[RPBE] orthorhombic samarium aluminate: C33 = 341 GPa, C44 = 127 GPa, C66 = 138 GPa
[r²SCAN] alpha-iron: C33 = 226 GPa, C44 = 99.6 GPa, C66 = 99.6 GPa [measured: C44 116 GPa (bcc, 250 K)]